Calculations on Hf replacing Ta (Hf_Ta) in Ta2CoAl3 (R-3m) (substitution level 1/8) with DFT-HSE06 yield a density of states within about 0.4 eV of the Fermi level of 0.496 states/eV per atom. Calculations on NaBTiO4 (I-4) with DFT-PBEsol yield a shear modulus (Hill average) of 33.56 GPa, a Young's modulus (Hill average) of 84.92 GPa, an elastic constant C11 of 112.4 GPa, an elastic constant C12 of 26.98 GPa and an elastic constant C13 of 38.96 GPa. Calculations on the (10-10) surface of Y3NiSn5 (P-62m) (slab thickness = 19.9 Å) with DFT-HSE06 (remark: doubtful: it includes the strain energy of another functional's geometry) yield a surface energy of 0.51 J/m². Calculations on a neutral Ga-on-Zn antisite defect (Ga_Zn) (site 1 of 3) in Sr2Zn4Ga3Ge (C222) (relative to the pure elements, supercell of 30 atoms) with DFT-HSE06 (remark: doubtful: it includes the strain energy of another functional's geometry) yield a formation energy of -0.39 eV.